{"formula": "intermetallic SrCu₅Zn₇", "sg": "Imm2, no. 44", "xc": "DFT (r2SCAN)", "second-order elastic constant C44 [GPa]": 14.7, "second-order elastic constant C55 [GPa]": 2.7, "second-order elastic constant C66 [GPa]": 7.2}
{"formula": "vanadium selenide VSe₂", "sg": "R3m, no. 160", "xc": "r2SCAN+rVV10", "atomic volume [Å3/atom]": 20.5}
{"formula": "La2Cu3Ga4Al", "sg": "P-4m2", "xc": "DFT (r2SCAN)", "mean atoms-in-molecules (AIM) basin volume for La [Å³]": 22.1, "mean atoms-in-molecules (AIM) basin volume for Cu [Å³]": 17.0, "mean atoms-in-molecules (AIM) basin volume for Ga [Å³]": 20.0, "mean atoms-in-molecules (AIM) basin volume for Al [Å³]": 12.1}
{"formula": "lead cobalt fluoride PbCo₂F₈", "sg": "I4̄2m, no. 121", "xc": "r2SCAN+U", "abs(m_spin) on Co (SOC) [μB]": 3.09}